Computed values

* gaseous Pt(O2CH)2⁻, doublet, rearranged, anion of: bis(formato)platinum: ωB97X-D3(BJ) distance between the closest pair of platinum and oxygen atoms 2.050 Å